Simulation summary

r2SCAN+rVV10 run on Ba2LuIrO6 in Fm-3m, neutral Ba vacancy, 30-atom cell finished: mean density of states in a window of roughly ±0.4 eV centred on E_F = 0.203 states/eV per atom, spin polarization near E_F = -76.83 %, total magnetization of the cell = 8 μB, maximum local spin moment = 1.194 μB
r2SCAN meta-GGA run on Au3Ge4La2Pd in P-4m2, In substituting for Ge (site 2 of 3), 1 in 16 (remark: doubtful) finished: substitutional energy = -0.22 eV